| Formula | Space group | System | Method | Remark | Energy of substitution [eV] |
|---|---|---|---|---|---|
| CrFeO3 | R32, rhombohedral | point defect Ti_Cr, site fraction 1/8 | DFT (PBEsol) | - | -3.11 |
| MoSeTe3W | P3m1, trigonal | point defect Bi_Te (site 1 of 3), site fraction 1/12 | DFT-LDA | doubtful: it includes the strain energy of another functional's geometry | 1.46 |
| ordered Sn0.1Si0.4Ge0.5 | Cm, monoclinic | point defect As_Ge (next to 4 Si), site fraction 1/15 | DFT (PBE) | doubtful: it includes the strain energy of another functional's geometry | 0.64 |
| CMo2N2Nb | P3m1, trigonal | point defect P_C, site fraction 1/4 | rVV10 | doubtful: it includes the strain energy of another functional's geometry | 1.08 |
| FeIn2S4 | I41/amd, tetragonal | point defect Ag_Fe, site fraction 1/4 | PET-OMat-S (machine-learned potential) | - | -0.01 |
| WMoAl10 | P312 | Sn substituting for Al (site 3 of 5), 1 in 30 | DFT (PBE) | doubtful: it includes the strain energy of another functional's geometry | 1.46 |
| WAsBr | - | Te substituting for As in a sheet, under +2% of biaxial strain in its plane, 1 in 12 | PET-OMAD-S (machine-learned potential) | - | -0.08 |
| BiSb3Te6 | P1, triclinic | point defect Cl_Te (site 3 of 6), site fraction 1/18 | DFT (PBE) | doubtful: it includes the strain energy of another functional's geometry | -0.46 |